Mg2In in #71; optPBE-vdW; computed band gap: 0.0 eV; vs lab value: Mg2In (P-62m): band gap 0 eV (a metal, no gap)